First-principles data

1. Ti2CoAl3 [No. 123], same cell size and shape as Mn2CoAl3: GGA-PBEsol D(E) averaged from about 0.2 eV below to about 0.2 eV above EF 0.717 states/eV per atom
2. Zr5Li [P4/mmm]: WC D(E) averaged from about 0.2 eV below to about 0.2 eV above EF 1.179 states/eV per atom
3. Hf3Se4Te2 [No. 12], -4.5% (100) biaxial strain, out-of-plane dimension fixed: r2SCAN+D3(BJ) D(E) averaged from about 0.2 eV below to about 0.2 eV above EF 0.143 states/eV per atom, elastic strain energy 35.77 meV/atom, mean biaxial stress (tension positive) -5.008 GPa
4. Hf4NiZn [No. 65], same cell size and shape as Hf4PdZn: HISS D(E) averaged from about 0.2 eV below to about 0.2 eV above EF 0.308 states/eV per atom
5. Sc6TaSbO2 [No. 225]: HSE D(E) averaged from about 0.2 eV below to about 0.2 eV above EF 1.015 states/eV per atom
6. ZrHfIr6 [P4/mmm]: r²SCAN D(E) averaged from about 0.2 eV below to about 0.2 eV above EF 0.670 states/eV per atom
7. IrRhAl4 [No. 12]: MS0 D(E) averaged from about 0.2 eV below to about 0.2 eV above EF 0.196 states/eV per atom
8. Li2GeSTe2 [No. 156]: HSE D(E) averaged from about 0.2 eV below to about 0.2 eV above EF 0.363 states/eV per atom
9. BaAs3 [C2/m], +1.6% biaxial strain in the (001) plane: r2SCAN+SOC D(E) averaged from about 0.2 eV below to about 0.2 eV above EF 0.042 states/eV per atom
10. Fe2NiGa [No. 216], same cell size and shape as Fe2NiSi: r²SCAN D(E) averaged from about 0.2 eV below to about 0.2 eV above EF 0.384 states/eV per atom, mean Fermi velocity ⟨vF⟩ 5.103 10⁵ m/s, spin polarization ratio near the Fermi energy -3.90 %, maximum site-projected spin moment 2.830 μ_B
11. hexagonal close-packed Sr: r²SCAN D(E) averaged from about 0.2 eV below to about 0.2 eV above EF 1.378 states/eV per atom, mean Fermi velocity ⟨vF⟩ 3.143 10⁵ m/s, shear modulus (VRH average) 6.76 GPa, aggregate Young's modulus Y (VRH) 17.07 GPa, C11 21.32 GPa, C12 9.78 GPa [experimental value: Sr (fcc, Fm-3m): Young's modulus = 16 GPa; Sr (α (A1), Fm-3m): shear modulus = 6.03 GPa (298 K)]
12. BaIrNiGa [No. 160]: LDA D(E) averaged from about 0.2 eV below to about 0.2 eV above EF 0.729 states/eV per atom, mean Fermi velocity ⟨vF⟩ 2.376 10⁵ m/s
13. CdSn2Se2Te [No. 156], (0001) plane strained biaxially by -3%: rev-vdW-DF2 D(E) averaged from about 0.2 eV below to about 0.2 eV above EF 0.081 states/eV per atom
14. In4SSe [No. 12]: AM05 D(E) averaged from about 0.2 eV below to about 0.2 eV above EF 0.297 states/eV per atom
15. RuTiAl [No. 107]: HSE D(E) averaged from about 0.2 eV below to about 0.2 eV above EF 0.174 states/eV per atom, spin polarization ratio near the Fermi energy 94.73 %, maximum site-projected spin moment 0.699 μ_B
16. A15 Nb3Sn, uniaxial [111] strain of -1%: v2-sregTM D(E) averaged from about 0.2 eV below to about 0.2 eV above EF 1.439 states/eV per atom
17. La6Cu3Ni [No. 38], uniaxial [010] strain of +1%, laterally clamped: AM05 (remark: doubtful) D(E) averaged from about 0.2 eV below to about 0.2 eV above EF 1.104 states/eV per atom
18. Sc2AlSi2 [No. 71]: GGA-PBEsol D(E) averaged from about 0.2 eV below to about 0.2 eV above EF 0.504 states/eV per atom, shear modulus (VRH average) 71.04 GPa, aggregate Young's modulus Y (VRH) 174.3 GPa, direction-averaged Drude plasma frequency 4.215 eV, orientationally averaged ρλ figure of merit 14.34 10⁻¹⁶ Ω m², Hill-averaged Poisson ratio 0.227
19. GeSiC [Cm]: r²SCAN D(E) averaged from about 0.2 eV below to about 0.2 eV above EF 0.092 states/eV per atom
20. SnGe9 [No. 119]: r²SCAN D(E) averaged from about 0.2 eV below to about 0.2 eV above EF 0.012 states/eV per atom
21. BaRh2GaAs [No. 107], (100) plane strained biaxially by +1%: optB88-vdW D(E) averaged from about 0.2 eV below to about 0.2 eV above EF 0.318 states/eV per atom, elastic strain energy 1.439 meV/atom, mean biaxial stress (tension positive) 1.049 GPa
22. AuBiOSe [No. 67], same cell size and shape as AuBiOS: OFR2 D(E) averaged from about 0.2 eV below to about 0.2 eV above EF 0.039 states/eV per atom
23. LaNi2P2 [No. 139], +2% (001) biaxial strain, out-of-plane dimension fixed: AM05 D(E) averaged from about 0.2 eV below to about 0.2 eV above EF 0.386 states/eV per atom, elastic strain energy 11.97 meV/atom, mean biaxial stress (tension positive) 6.338 GPa
24. WVCSi [No. 25]: GGA-PBEsol D(E) averaged from about 0.2 eV below to about 0.2 eV above EF 0.566 states/eV per atom, mean Fermi velocity ⟨vF⟩ 2.777 10⁵ m/s, shear modulus (VRH average) 101.1 GPa, aggregate Young's modulus Y (VRH) 265.8 GPa, direction-averaged Drude plasma frequency 3.472 eV, orientationally averaged ρλ figure of merit 14.72 10⁻¹⁶ Ω m²
25. W3Mo5 [No. 99]: r²SCAN (remark: doubtful) D(E) averaged from about 0.2 eV below to about 0.2 eV above EF 0.448 states/eV per atom
26. Nb8Hf [No. 139]: LDA D(E) averaged from about 0.2 eV below to about 0.2 eV above EF 1.454 states/eV per atom
27. La2SrIn [No. 123]: PBEsol+D3(BJ)+SOC (remark: doubtful) D(E) averaged from about 0.2 eV below to about 0.2 eV above EF 1.581 states/eV per atom
28. Ag2CuSnS4 [I-4]: r²SCAN D(E) averaged from about 0.2 eV below to about 0.2 eV above EF 0.665 states/eV per atom
29. TaMoAs2 [Imm2], +2% biaxial strain in the (100) plane: rSCAN D(E) averaged from about 0.2 eV below to about 0.2 eV above EF 0.363 states/eV per atom, mean Fermi velocity ⟨vF⟩ 4.595 10⁵ m/s, elastic strain energy 12.77 meV/atom, mean biaxial stress (tension positive) 6.085 GPa
30. TaMo2Si2C5 [P3m1]: vdW-DF3-opt2 D(E) averaged from about 0.2 eV below to about 0.2 eV above EF 0.442 states/eV per atom
31. La2MgCd [No. 123]: r²SCAN D(E) averaged from about 0.2 eV below to about 0.2 eV above EF 1.091 states/eV per atom, mean Fermi velocity ⟨vF⟩ 2.856 10⁵ m/s
32. La4O [No. 221]: GGA-PBEsol D(E) averaged from about 0.2 eV below to about 0.2 eV above EF 1.163 states/eV per atom